Computed values

AlGa2As3 (space group Cm), neutral Ga-on-Al antisite, 36-atom cell by r²SCAN => mean outward shift of the defect site's first shell of neighbours 0.002 Å, largest shift of a host atom 0.004 Å
Y2PCl3 (space group P4/mmm), neutral Y vacancy, 24-atom cell by r²SCAN => mean outward shift of the defect site's first shell of neighbours 0.072 Å, largest shift of a host atom 0.109 Å
Zr4HfC2N3 (space group Cm), V_{Zr}⁰ (site 1 of 4), 30-atom supercell by GGA-PBE => mean outward shift of the defect site's first shell of neighbours 0.113 Å, largest shift of a host atom 0.130 Å
Mo3WSe6Te2 (space group P3m1), V_{Te}⁰ (site 2 of 2), 36-atom supercell by PBE+D3(BJ) => mean outward shift of the defect site's first shell of neighbours -0.053 Å, largest shift of a host atom 0.058 Å
hexagonal La2O2S, V_{La}⁰, 30-atom supercell by GGA-PBEsol => mean outward shift of the defect site's first shell of neighbours 0.352 Å, largest shift of a host atom 0.374 Å
spinel CdGa2O4 (space group Fd-3m), neutral Ga vacancy, 28-atom cell by GGA-PBE => mean outward shift of the defect site's first shell of neighbours 0.253 Å, largest shift of a host atom 0.290 Å
AlGa3In2N6 (space group Pm), V_{Ga}⁰ (site 2 of 3), 24-atom supercell by GGA-PBE => mean outward shift of the defect site's first shell of neighbours 0.230 Å, largest shift of a host atom 0.245 Å
CoNiCu (space group P3m1), neutral Cu-on-Co antisite, 27-atom cell by DFT-LDA => mean outward shift of the defect site's first shell of neighbours 0.016 Å, largest shift of a host atom 0.029 Å
Ba2SrTi3O9 (space group Amm2), neutral Sr-on-Ba antisite (site 1 of 2), 30-atom cell by GGA-PBEsol => mean outward shift of the defect site's first shell of neighbours -0.024 Å, largest shift of a host atom 0.047 Å
Ga2TeSe (space group P3m1), neutral Se vacancy (site 2 of 2), 32-atom cell by PBE+D3(BJ) => mean outward shift of the defect site's first shell of neighbours -0.107 Å, largest shift of a host atom 0.566 Å
SnPtS4 (space group P3m1), neutral S-on-Pt antisite, 24-atom cell by rev-vdW-DF2 => mean outward shift of the defect site's first shell of neighbours 0.083 Å, largest shift of a host atom 0.111 Å
Al3In2P2As3 (space group Cm), V_{Al}⁰ (next to 1 As and 3 P), 30-atom supercell by DFT-LDA => mean outward shift of the defect site's first shell of neighbours -0.064 Å, largest shift of a host atom 0.355 Å
HfSTe (space group P3m1), V_{Te}⁰ (site 4 of 4), 36-atom supercell by PBE+D3(BJ) => mean outward shift of the defect site's first shell of neighbours 0.297 Å, largest shift of a host atom 0.340 Å
WSeS (space group C2/m), neutral W vacancy (site 1 of 2), 24-atom cell by PBE+D3(BJ) => mean outward shift of the defect site's first shell of neighbours 0.000 Å, largest shift of a host atom 0.478 Å
Nb2CN (space group Imm2), neutral Nb vacancy, 32-atom cell by GGA-PBE => mean outward shift of the defect site's first shell of neighbours 0.154 Å, largest shift of a host atom 0.195 Å
FeSi-type RuSi, V_{Ru}⁰, 32-atom supercell by DFT-LDA => mean outward shift of the defect site's first shell of neighbours -0.066 Å, largest shift of a host atom 0.163 Å